Computed values

monoclinic Br6 Mg1 Ti1 Tl1 in Cc by DFT-HSE06 → maximum absolute local magnetic moment on Ti (atomic-sphere integration) 0.87 μB
tetragonal Rh5 Ta4 Zn1 in P4/mmm by DFT-r2SCAN → per-atom electron population of the occupied Ta(5d) states 3.9, centroid of the occupied Ta 5d PDOS (E_F = 0) -2.74 eV, per-atom electron population of the occupied Rh(4d) states 8.3, centroid of the occupied Rh 4d PDOS (E_F = 0) -3.06 eV, per-atom electron population of the occupied Zn(3d) states 10, centroid of the occupied Zn 3d PDOS (E_F = 0) -7.08 eV